Calculated properties

HSE06+D3(BJ) gives rhombohedral NbS₂H [R3m, rhombohedral] a calculated band gap of 2.21 eV.

HSEsol predicts that M'-type LuTaO₄ (under biaxial strain of +1% in the (100) plane) has a calculated smallest direct gap of 5.941 eV.

r2SCAN+rVV10 predicts that trigonal Al₃B₅N₅Sb₃ [P3m1, trigonal] has a density of 4.910 g/cm³, a mean distance to the nearest neighbour of 1.990 Å, a lattice constant a of 2.820 Å and a lattice constant c of 28.00 Å.

MACE-MPA-0+D3(BJ) (machine-learned potential) predicts that rhombohedral KTlC₂O₆ [R3̄, rhombohedral] has a volume of 14.1 Å³/atom.

PBEsol predicts that monoclinic NiPtTe₁₀ [C2/m, monoclinic] (under biaxial strain of -2% in the (001) plane) has a density of states within about 0.4 eV of the Fermi level of 0.427 states/eV per atom, an energy relative to the unstrained cell of 6.151 meV/atom and a mean in-plane stress, positive in tension of -1.883 GPa.

PBEsol gives orthorhombic Ag₆Au₂In [Immm, orthorhombic] a lowest optical phonon at the zone centre (negative if imaginary) of 72.73 cm⁻¹.

rVV10 gives tetragonal PbZn₃Te₄ [I4̄2m, tetragonal] (remark: doubtful: it includes the strain energy of another functional's geometry) a formation energy of -0.28 eV/atom.

PBEsol predicts that SnZn3 [Pm-3m] (remark: doubtful) has a mean Fermi velocity of 13.16 10⁵ m/s.

PBEsol gives ZrTiS2 [Pmma] a volume of 15.8 Å³/atom.

AM05 gives hexagonal Zr₃Cu₄SiGe [P6̄, hexagonal] a density of states within about 0.2 eV of the Fermi level of 0.376 states/eV per atom.

rev-vdW-DF2 predicts that PbO2 [Fm-3m] has a formation energy of -0.91 eV/atom. In experiments on PbO2 (β, P42/mnm), the formation enthalpy is -66.12 kcal/mol (298 K).

SG4 gives rutile SnO₂ a bulk modulus of 189 GPa. In the lab, SnO2 (P42/mnm) shows a bulk modulus of 203 GPa (rutile).

PBEsol predicts that Zr2P2Te [Immm] has a volume of 24.0 Å³/atom.

PET-MAD-S 1.6 (machine-learned potential) gives orthorhombic WMoRuCu [Pmm2, orthorhombic] a volume of 14.2 Å³/atom.

HSE06 gives trigonal BeCd₅Te₆ [P3m1, trigonal] a calculated smallest direct gap of 1.695 eV.

EAM (force field) gives orthorhombic Ag₉Cu [Pmmm, orthorhombic] (remark: doubtful: it relaxed to a cell whose proportions differ from the given one's by over 8%) a volume of 16.7 Å³/atom.

PBEsol gives cubic NbRu₂Al [Pm3̄m, cubic] a bulk modulus of 238 GPa.

OFR2 predicts that MgCd2Hg2Te5 [C2/m] (at 8 GPa) has a density of states within about 0.2 eV of the Fermi level of 0.395 states/eV per atom.

r²SCAN gives cubic TiN [Pm3̄m, cubic] a density of states within about 0.4 eV of the Fermi level of 0.805 states/eV per atom and an energy relative to the WC type structure of 774.9 meV/atom.

r²SCAN gives Cu2AuInTiSe4 [P-42m] a calculated band gap of 1.21 eV.

HSE06 gives monoclinic Sc₂IrNi₂Pt [C2/c, monoclinic] a calculated band gap of 0.00 eV.

MACE-MPA-0 (machine-learned potential) gives monoclinic ScAl₂Ga₂N₅ [C2, monoclinic] a bulk modulus of 162 GPa.

r²SCAN gives GaInS2 [R-3m] a volume of 20.9 Å³/atom.

PET-OMAD-S (machine-learned potential) predicts that In2GaAlP4 [P3m1] has a shear modulus (Hill average) of 34.62 GPa, a Young's modulus (Hill average) of 89.44 GPa, an elastic constant C11 of 119.2 GPa, an elastic constant C12 of 52.64 GPa, an elastic constant C13 of 38.64 GPa and an elastic constant C33 of 146.8 GPa.